According to r2SCAN, SrAgGe2O6 [C2/c] has a C46 of -12.8 GPa. At the r2SCAN level, Cu2ZnSnSe3S [Cm] shows a CIELAB lightness L* of 58, an a* of -3, a colour coordinate b* of 2 and a chroma C* of 4. According to r2SCAN, AuSb2O6 [P4_2/mnm] has a Fermi-level density of states g(EF) in the presence of SOC of 0.19 per eV per atom. According to HSE06, Sc4CS3 [Cmmm] has a calculated electronic band gap of 0.00 eV. According to r2SCAN, MgGeB2O6 [C2/c] has a bulk elastic modulus of 195 GPa. According to r2SCAN, CaPt4In6 [P-6m2] has a Re εr at 633 nm wavelength of -13 and an imaginary part of the dielectric function at 633 nm of 15. At the r2SCAN+rVV10 level, SrIn2SnBi2 [Pmc2_1] shows a formation enthalpy of -0.25 eV/atom. According to r2SCAN, GdSF [P4/nmm] has a Curie–Weiss temperature of 1.8 K. According to r2SCAN, HfNbFe2 [P4/mmm] has a calculated energy gap including spin-orbit interaction of 0.00 eV. At the r2SCAN level, Fe13Si2 [P-1] shows a DOS at EF of 0.47 per eV per atom. According to r2SCAN+rVV10, Cs2CdI3Br [Immm] has a mh* (∥ b) of 1.4 m_e, a mh* along c of 4.8 m_e and a hole effective mass along the a axis of 23 m_e. According to r2SCAN+U, Li2InCrO4 [I-4m2] has a nearest-neighbour Cr–O distance of 1.99 Å, a nearest-neighbour Li–O distance of 2.07 Å and a nearest-neighbour In–O distance of 2.09 Å. At the HSE06 level, Rb2EuCdBi2 [P-4m2] shows a calculated min. direct gap of 0.75 eV. According to r2SCAN+rVV10, C15H13NO5S [P-1] has a splitting of the top two valence bands of 0.07 eV. At the r2SCAN level, Rb2IrNb3O12 [R-3m] shows an average volume per atom of 15.6 A^3/atom. At the HSE06 level, Na4LiCoF8 [Cmmm] shows a maximum absolute site-projected moment within Co spheres of 3.20 μ_B and a maximum absolute site-projected moment within F spheres of 0.11 μ_B.